Computed values

- SiO<sub>2</sub> (amorphous, surface OH: 4.1 nm⁻²), band of the Si-O stretch of OH bonded to Si (mixed with the bend of OH bonded to Si; the highest in wavenumber of 3 such; one mode per cell) at the reacting site after the step O-H* + HfCl4 → O-HfCl3* + HCl, 1.5 nm² surface cell: DFT-PBEsol (remark: not checked against measurements; one small patch, and a learned potential made the glass; the product may have lower forms) integrated IR absorption intensity per cell, polarised along the surface normal 32 km/mol
- InGaZnO<sub>4</sub> (amorphous, surface OH: 6.9 nm⁻²), band of the skeletal bend at C bonded to three C and N (mixed with the rock of CH3 bonded to C; the 2nd highest in wavenumber of 3 such; one mode per cell) at the reacting site before the step O-H* + O-SiH2(NHtBu)* → (O)2SiH2* + tBuNH2 (earlier: SiH2(NHtBu)2 binds at O-H and loses NHtBu as tBuNH2), 1.2 nm² surface cell: r2SCAN+rVV10 (remark: not checked against measurements; one small patch, and a learned potential made the glass) integrated IR absorption intensity per cell, polarised along the surface normal 0.0 km/mol
- hydroxylated alpha-Al<sub>2</sub>O<sub>3</sub> (1-102) carrying 4.1 × 10¹⁴ terminal and 4.1 × 10¹⁴ bridging OH per cm², band of the Al-O stretch of OH bonded to Al (one mode per cell) at the reacting site before the step O-H* + SiMe3(NMe2) → O-SiMe3* + HNMe2, 1.2 nm² surface cell: DFT-PBEsol (remark: not checked against measurements) integrated IR absorption intensity per cell, polarised along the surface normal 22 km/mol
- Si(110) slab with H atoms on the remaining surface sites, band of the Si-H stretch of SiH bonded to Ge and two Si (one mode per cell) beside the reacting site before the step BH3(g) → BH2* + H* (at two bonded surface atoms (bare Ge and bare Ge)), 1.3 nm² surface cell: r2SCAN+rVV10 (remark: not checked against measurements) integrated IR absorption intensity per cell, polarised along the surface normal 10 km/mol
- bare β-Si3N4(0001), band of the antisymmetric deformation of CH3 bonded to N (4 modes per cell) at the reacting site after the step SiMe3(NMe2) → SiMe3* + NMe2*, 1.5 nm² cell: DFT-PBEsol (remark: not checked against measurements; the product may have lower forms) integrated IR absorption intensity per cell, polarised along the surface normal 22 km/mol
- bare Mo(110), band of the umbrella of CH3 bonded to Mo and Si (mixed with the antisymmetric deformation of CH3 bonded to Mo and Si; 3 modes per cell) at the reacting site after the step SiMe3(NMe2) → SiMe3* + NMe2*, 1.1 nm² cell: r2SCAN+rVV10 (remark: not checked against measurements; the product may have lower forms) integrated IR absorption intensity per cell, polarised along the surface normal 1.9 km/mol